Calculated properties

Within rev-vdW-DF2//r²SCAN+rVV10, the reaction [CH3O3S]* + Ru(tmm)(CO)3 → [CH3O3S]Ru(tmm)(CO)2* + CO (Ru(tmm)(CO)3 = tricarbonyl(trimethylenemethane)ruthenium) at a full inhibitor layer of methanesulfonic acid (bound by MeSO3H → CH3SO3* + ½ H2; 5.6 per nm²) on bare TiN(100) (1.78 nm² cell) (remark: not checked against measurements) is found to have a transition-state energy relative to the separated reactants of 1.55 eV, a reaction energy with the products still adsorbed, referenced to the separated reactants of 1.27 eV and an energy of the separated products relative to the separated reactants of 1.41 eV.

Within r²SCAN+rVV10, the reaction [C7H18NSi]* + Ru(EtCp)2 → EtCp* + [C7H18NSi]Ru(EtCp)* (Ru(EtCp)2 = bis(ethylcyclopentadienyl)ruthenium) at a full inhibitor layer of (diethylamino)trimethylsilane (bound by SiMe3(NEt2) → SiC7H18N* + ½ H2; 1.9 per nm²) on Ru (0001), bare (1.57 nm² cell) (remark: not checked against measurements; from a constrained structure, not a true saddle) is found to have a transition-state energy relative to the separated reactants of 4.38 eV and an activation barrier from the adsorbed state of 5.04 eV.